* InAg4Sn (C2/m), on the lattice of AuAg4Sn: DFT (PBEsol) near-Fermi-level density of states (DOS, window half-width ≈ 0.2 eV) 0.288 states/eV per atom
* AlB2-type MgB2 (P6/mmm), +4.5% shear strain between [1-100] and [11-20]: SCAN+rVV10 near-Fermi-level density of states (DOS, window half-width ≈ 0.2 eV) 0.209 states/eV per atom, average Fermi velocity 8.892 10⁵ m/s, elastic strain energy 11.31 meV atom⁻¹, τ_shear 8.361 GPa